Computed values

Task: estimate the LDA result for TaNbN₂ (#174).
Answer: mean density of states in a window of roughly ±0.4 eV centred on E_F 0.128 states/eV per atom